Computed values

F$_6$PbSr (space group P312), on the lattice of SrSnF6 by r2SCAN (remark: without LO-TO splitting) -> highest zone-center phonon 547 cm-1
AuCaInLa (space group F$\bar{4}$3m) by vdW-DF-cx (remark: without LO-TO splitting) -> highest zone-center phonon 169 cm-1